{"compound": "bare (0001)-oriented cobalt surface", "system": "ordered monolayer of the carboxylic acid C13H10O2 (R-COOH → RCOO* + ½ H2, R = biphenyl-4-yl)", "method": "BEEF-vdW on rev-vdW-DF2 geometries", "remark": "not checked against measurements; a small difference, which magnifies errors", "energy change per molecule added on taking the packing density from 3.17 to 3.81 per nm² (negative if energy is released) [eV]": -2.3, "energy change per molecule added on taking the packing density from 3.81 to 4.76 per nm² (negative if energy is released) [eV]": -0.6}
{"compound": "bare (110)-oriented tantalum surface", "system": "ordered monolayer of the carboxylic acid C13H10O2 (R-COOH → RCOO* + ½ H2, R = biphenyl-4-yl)", "method": "optB88-vdW on rev-vdW-DF2 geometries", "remark": "not checked against measurements; a small difference, which magnifies errors; at one density or more, a carboxylate has bent over, and binds through its carbon too", "energy change per molecule added on taking the packing density from 3.72 to 4.35 per nm² (negative if energy is released) [eV]": -3.9, "energy change per molecule added on taking the packing density from 4.35 to 5.21 per nm² (negative if energy is released) [eV]": -1.0}
{"compound": "bare tetragonal SrTiO3(001), SrO-ended", "system": "ordered monolayer of the alcohol C10H5F17O (R-OH → RO* + H*, R = 1H,1H,2H,2H-perfluorodecyl, H* on a surface anion)", "method": "rev-vdW-DF2", "remark": "not checked against measurements; a small difference, which magnifies errors", "energy change per molecule added on taking the packing density from 1.65 to 2.20 per nm² (negative if energy is released) [eV]": -1.8, "energy change per molecule added on taking the packing density from 2.20 to 3.30 per nm² (negative if energy is released) [eV]": -1.5}
{"compound": "bare (111)-oriented silver surface", "system": "ordered monolayer of the amine C10H6F17N (R-NH2 → RNH2*, R = 1H,1H,2H,2H-perfluorodecyl)", "method": "optB88-vdW on rev-vdW-DF2 geometries", "remark": "not checked against measurements; a small difference, which magnifies errors", "energy change per molecule added on taking the packing density from 2.32 to 2.78 per nm² (negative if energy is released) [eV]": -1.9, "energy change per molecule added on taking the packing density from 2.78 to 3.47 per nm² (negative if energy is released) [eV]": -1.6}
{"compound": "clean rutile TiO2(110)", "system": "ordered monolayer of the thiol C12H23F3S (R-SH → RS* + H*, R = 12,12,12-trifluorododecyl, H* on a surface anion)", "method": "rev-vdW-DF2", "remark": "not checked against measurements; sensitive to the slab's thickness; a small difference, which magnifies errors", "energy change per molecule added on taking the packing density from 2.61 to 3.49 per nm² (negative if energy is released) [eV]": -1.2}
{"compound": "bare monoclinic ZrO2(001) substrate", "system": "ordered monolayer of the amine C8H19N (R-NH2 → RNH2*, R = octyl)", "method": "BEEF-vdW on rev-vdW-DF2 geometries", "remark": "not checked against measurements; the surface may rebuild to a lower form; a small difference, which magnifies errors; at one density or more, includes a rearrangement of the surface", "energy change per molecule added on taking the packing density from 2.48 to 3.73 per nm² (negative if energy is released) [eV]": -1.3}
{"compound": "bare (111)-oriented platinum surface", "system": "ordered monolayer of the carboxylic acid C12H24O2 (R-COOH → RCOO* + ½ H2, R = undecyl)", "method": "optB88-vdW on rev-vdW-DF2 geometries", "remark": "not checked against measurements; a small difference, which magnifies errors", "energy change per molecule added on taking the packing density from 3.75 to 4.28 per nm² (negative if energy is released) [eV]": -1.4, "energy change per molecule added on taking the packing density from 4.28 to 5.00 per nm² (negative if energy is released) [eV]": -1.6}
{"compound": "bare GaN(10-10)", "system": "ordered monolayer of the carboxylic acid C12H24O3 (R-COOH → RCOO* + H*, R = 11-hydroxyundecyl, H* on a surface anion)", "method": "optB88-vdW on rev-vdW-DF2 geometries", "remark": "not checked against measurements; a small difference, which magnifies errors", "energy change per molecule added on taking the packing density from 2.43 to 3.04 per nm² (negative if energy is released) [eV]": -5.0, "energy change per molecule added on taking the packing density from 3.04 to 4.06 per nm² (negative if energy is released) [eV]": -3.6}
{"compound": "clean α-Al2O3(1-102) surface", "system": "ordered monolayer of the sulfonic acid C18H38O3S (R-SO3H → RSO3* + H*, R = octadecyl, H* on a surface anion)", "method": "optB88-vdW on rev-vdW-DF2 geometries", "remark": "not checked against measurements; a small difference, which magnifies errors", "energy change per molecule added on taking the packing density from 2.74 to 4.11 per nm² (negative if energy is released) [eV]": -5.8}
{"compound": "clean rutile SnO2(110)", "system": "ordered monolayer of the phosphonic acid C6H6F9O3P (R-PO(OH)2 → RPO3H* + H*, R = 1H,1H,2H,2H-perfluorohexyl, H* on a surface anion)", "method": "optB88-vdW on rev-vdW-DF2 geometries", "remark": "not checked against measurements; sensitive to the slab's thickness; a small difference, which magnifies errors; at one density or more, protons moved, so the layer isn't quite the equation's product", "energy change per molecule added on taking the packing density from 1.86 to 2.33 per nm² (negative if energy is released) [eV]": -4.0}
{"compound": "bare (111)-oriented palladium surface", "system": "ordered monolayer of the amine C6H7N (R-NH2 → RNH2*, R = phenyl)", "method": "optB88-vdW on rev-vdW-DF2 geometries", "remark": "not checked against measurements; r2SCAN+rVV10's magnetism here may be an artefact; a small difference, which magnifies errors; at one density or more, not every molecule is bonded to the surface", "energy change per molecule added on taking the packing density from 3.81 to 4.36 per nm² (negative if energy is released) [eV]": -0.8}